Computed values

Compound, Space group, System, Theory, Density of states within about 0.2 eV of the Fermi level [states/eV per atom]
In2Ga3As2Bi3, Imm2, using the In2Ga3As2Sb3 cell parameters, DFT (r2SCAN), 0.046